DFT results

SrP3 [C2/m]
functional: r²SCAN
shortest distance from Sr to its first shell of neighbours: 3.039 Å
longest distance from Sr to its first shell of neighbours: 3.499 Å

pseudowollastonite-type SrSiO<sub>3</sub>
functional: r²SCAN
shortest distance from Sr to its first shell of neighbours: 2.458 Å
longest distance from Sr to its first shell of neighbours: 2.738 Å